Simulation summary

tetragonal Ga₂TeSe₂ in I4₁md, No. 109 was studied in r2SCAN+rVV10, where its root mean square atomic displacement (Ga, ∥ c, 298 K) equals 0.117 Å, its rms displacement of Ga perpendicular to c at 298 K equals 0.116 Å, its root mean square atomic displacement (Te, ∥ c, 298 K) equals 0.126 Å, its rms displacement of Te perpendicular to c at 298 K equals 0.158 Å, its root mean square atomic displacement (Se, ∥ c, 298 K) equals 0.113 Å and its rms displacement of Se perpendicular to c at 298 K equals 0.113 Å. tetragonal Ba₂Ag₂TeSeF₂ in P4mm, No. 99 was studied in r²SCAN, where its root mean square atomic displacement (Ag, ∥ c, 298 K) equals 0.147 Å, its rms displacement of Ag perpendicular to c at 298 K equals 0.176 Å, its root mean square atomic displacement (Ba, ∥ c, 298 K) equals 0.116 Å, its rms displacement of Ba perpendicular to c at 298 K equals 0.099 Å, its root mean square atomic displacement (Te, ∥ c, 298 K) equals 0.125 Å and its rms displacement of Te perpendicular to c at 298 K equals 0.107 Å.